single V adatom on clean AlN(101̄0) by r²SCAN+rVV10 (remark: this method missed its lab check on metal adatoms) -> adsorption energy relative to the free atom (negative = bound) -3.210 eV